Computed values

CsCl-type FeAl, substitutional ruthenium on the aluminum site (Ru_Al), 1 in every 16 substituted by WC (remark: doubtful) → net μ_spin per cell 10.24 μB
AgCNS (Pnnm), substitutional selenium on the nitrogen site (Se_N), 12.5% Se doping by r2SCAN+D3(BJ)-ATM → net μ_spin per cell 1 μB, maximum local spin moment 0.373 μB
SnGeSi₂O₈ (P2), substitutional vanadium on the tin site, 1 in every 4 substituted by PBEsol → net μ_spin per cell 1 μB, maximum local spin moment 0.831 μB
wurtzite MgTe (P6₃mc), substitutional sodium on the magnesium site (Na_Mg), 1 in every 18 substituted by r²SCAN → net μ_spin per cell 0.997 μB, maximum local spin moment 0.117 μB
ErAgW2O8 (C2/m), neutral O vacancy (site 1 of 5), 24-atom cell by PBEsol+SOC (remark: doubtful) → net μ_spin per cell 5.682 μB, maximum local spin moment 2.638 μB, maximum magnitude of the site-projected orbital moment 3.176 μB
K₂PbHfSe₄ (P2/m), neutral antisite potassium on the lead sublattice (K_Pb), 32-atom host supercell by PBEsol (remark: doubtful) → net μ_spin per cell 0.250 μB, maximum local spin moment 0.019 μB
FrPbF₃ (R3c), neutral vacancy on the francium sublattice (V_Fr), 30-atom host supercell by TASK (remark: doubtful: the moment doesn't fit the electron count, so bands are partly filled on this k-mesh) → net μ_spin per cell 0.559 μB, maximum local spin moment 0.090 μB
Fe₁₃Ge₃ (Pm-3m), substitutional bismuth on the germanium site (Bi_Ge), 1 in every 6 substituted by r²SCAN (remark: doubtful) → net μ_spin per cell 67.01 μB
K₆Fe₂O₅ (Cm), substitutional chlorine on the oxygen site (Cl_O) (site 2 of 3), 1 in every 10 substituted by r²SCAN → net μ_spin per cell 1 μB, maximum local spin moment 3.286 μB
SrCu2B2O6 (I4/mcm), Ge substituting for B, 1 in 8 by r²SCAN (remark: not the ground state; doubtful: two programs disagree under PBEsol) → net μ_spin per cell 9 μB
Co₆SiGe₂ (P-62m), substitutional zinc on the germanium site (Zn_Ge), 1 in every 6 substituted by r²SCAN (remark: doubtful) → net μ_spin per cell 22.52 μB
ZrS₃ (P2₁/m), substitutional iron on the sulfur site (Fe_S) (site 1 of 3), 8.33% Fe doping by SCAN+rVV10 → net μ_spin per cell 2 μB, maximum local spin moment 2.516 μB
NaH₄O₂I (P-1), substitutional tellurium on the iodine site (Te_I), 1 in every 6 substituted by r²SCAN → net μ_spin per cell 1 μB, maximum local spin moment 0.423 μB
Sr₃ScRhO₆ (R-3c), substitutional palladium on the rhodium site (Pd_Rh), 1 in every 4 substituted by PBEsol → net μ_spin per cell 1 μB, maximum local spin moment 0.522 μB
CoAlCl₆, neutral vacancy on the aluminum sublattice (V_Al) in a sheet, 32-atom host supercell by PBEsol → net μ_spin per cell 3 μB, maximum local spin moment 0.516 μB
LiLa₂AuO₂Se₂ (P-4m2), neutral antisite selenium on the gold sublattice (Se_Au), 32-atom host supercell by r²SCAN → net μ_spin per cell 1 μB, maximum local spin moment 0.246 μB
AgNCO (P2₁/m), substitutional bromine on the carbon site (Br_C), 1 in every 8 substituted by rVV10 → net μ_spin per cell 1 μB, maximum local spin moment 0.248 μB
YGaO₃ (C2/c), substitutional chlorine on the oxygen site (Cl_O) (site 1 of 3), 1 in every 24 substituted by BLYP → net μ_spin per cell 1 μB, maximum local spin moment 0.237 μB
B-Nb₂O₅, substitutional gallium on the niobium site (Ga_Nb), 1 in every 8 substituted by mTASK → net μ_spin per cell 2 μB, maximum local spin moment 0.787 μB
Cd₂GeSe₄ (I-4), substitutional arsenic on the selenium site (As_Se), 1 in every 20 substituted by PBEsol → net μ_spin per cell 0.999 μB, maximum local spin moment 0.275 μB
FrAuCl₃ (I4/mmm), substitutional tellurium on the chlorine site (Te_Cl) (site 1 of 2), 1 in every 24 substituted by HSE06 → net μ_spin per cell 1 μB
Ba2BiTaO6 (R-3), Ni substituting for Bi, 1 in 4 by r2SCAN+rVV10 (remark: doubtful: the moment doesn't fit the electron count, so bands are partly filled on this k-mesh) → net μ_spin per cell 2.25 μB, maximum local spin moment 1.728 μB
WO₃ (P-42₁m), substitutional gold on the tungsten site (Au_W), 12.5% Au doping by r²SCAN (remark: doubtful) → net μ_spin per cell 1 μB
TiO2-II (Pbcn), La substituting for Ti, 1 in 8 by mTASK → net μ_spin per cell 1 μB, maximum local spin moment 0.397 μB